Calculated properties

Task: estimate the r2SCAN result for Au3VSe4 (P-43m).
Answer: calculated E_g^dir 0.897 eV

Q: What does LDA give for MgZrTeO6 (P312) (+3% biaxial strain in the (11-20) plane)?
A: The calculated E_g^dir is 2.519 eV.

Task: estimate the GW (G₀W₀@HSE06) result for beta-barium hexafluorozirconate (-1.5% biaxial strain in the (001) plane).
Answer: calculated E_g^dir 11.22 eV

Q: What does HSE06 give for La2NbAsO8 (I-4m2) (+2% biaxial strain in the (100) plane, other dimensions held)?
A: The calculated E_g^dir is 5.929 eV.

Task: estimate the DSH+SOC result for Ga3Al3TeSe2S3 (P31m).
Answer: calculated E_g^dir 2.755 eV

Task: estimate the HSEsol result for Sr2AsI (R-3m).
Answer: calculated E_g^dir 2.279 eV

Q: What does r2SCAN+D3(BJ) give for BiRhCl6 (C2)?
A: The calculated E_g^dir is 1.793 eV.

Measurements on unstrained SiC (3C, F-43m) find a smallest direct gap of 6.0 eV (298 K).
Q: What does WC give for SiC (silicon carbide) (P4_2/mnm) (+1.6% biaxial strain in the (001) plane)?
A: The calculated E_g^dir is 2.980 eV.

Q: What does ωB97X give for Sr3STe2 (P-3m1) (on the lattice of Ba3STe2)?
A: The calculated E_g^dir is 6.984 eV.

Q: What does GLLB-SC give for magnesite (magnesium carbonate)?
A: The calculated E_g^dir is 8.955 eV.

Task: estimate the RS-DDH result for NaInS2 (P-3m1).
Answer: calculated E_g^dir 3.229 eV

Task: estimate the AM05 result for ZrRu2Si (Fm-3m) (at 3 GPa).
Answer: calculated E_g^dir 0.376 eV

Q: What does AM05 give for Sc2Se2Te (Immm) (+1% biaxial strain in the (100) plane)?
A: The calculated E_g^dir is 1.159 eV.

Task: estimate the r2SCAN result for Na3ClF2 (P-3m1).
Answer: calculated E_g^dir 4.617 eV

Task: estimate the r2SCAN+SOC result for Heusler TiFe2Sn.
Answer: calculated E_g^dir 0.380 eV

Q: What does HSE06 give for AlVO4 (aluminum vanadate) (F-43m) (at 4.5 GPa)?
A: The calculated E_g^dir is 5.431 eV.

Q: What does HLE17 give for La2Pd2O5 (P4_2/m) (+4.5% shear strain between [001] and [110])?
A: The calculated E_g^dir is 1.347 eV.

Task: estimate the HSE06 result for BaSrNCl (R3m).
Answer: calculated E_g^dir 2.553 eV

Experiment gives unstrained In2O3 (cubic bixbyite, Ia-3) an optical gap of 3.75 eV.
Q: What does HSE06 give for Rh2O3(II)-type indium oxide (-0.75% uniaxial strain along [010])?
A: The calculated E_g^dir is 2.522 eV.

Q: What does GAM give for Li3TaSe2Te2 (Cmm2)?
A: The calculated E_g^dir is 2.271 eV.

In experiments on unstrained InSe (rhombohedral, R3m), the smallest direct gap is 1.35 eV.
Q: What does HSE06+D3(BJ) give for γ-InSe (R3m) (+3% uniaxial strain along [1-100], other dimensions held)?
A: The calculated E_g^dir is 0.906 eV.

Q: What does HSE06 give for RbKCsTiOF5 (Imm2)?
A: The calculated E_g^dir is 6.313 eV.

Task: estimate the M11 result for TiPtSn (F-43m) (on the lattice of TiPtGe).
Answer: calculated E_g^dir 7.278 eV

Q: What does HSE06 give for RuAsP (Pmn21)?
A: The calculated E_g^dir is 1.687 eV.

Task: estimate the PBEsol result for ScNaS2 (R-3m) (on the lattice of ScInS2).
Answer: calculated E_g^dir 1.938 eV

Task: estimate the PBEsol result for LiScPtSn (F-43m).
Answer: calculated E_g^dir 1.452 eV

Task: estimate the evGW@r2SCAN result for Sr2Hf3O8 (C2/m).
Answer: calculated E_g^dir 7.274 eV

Task: estimate the HSE06 result for Na2CdSiSe4 (I-4).
Answer: calculated E_g^dir 3.087 eV

Q: What does HSE06 give for Ba2TcH7 (Cm)?
A: The calculated E_g^dir is 2.847 eV.

Task: estimate the PBE0 result for InScAl3N5 (R3m) (on the lattice of InGaAl3N5).
Answer: calculated E_g^dir 3.505 eV

Task: estimate the HSE06 result for Ge2BiGaTe5 (Cm) (on the lattice of Ge2BiSbTe5).
Answer: calculated E_g^dir 0.897 eV

Q: What does r2SCAN+D4 give for InAl3Sb4 (Pmm2) (+1.6% uniaxial strain along [100])?
A: The calculated E_g^dir is 1.351 eV.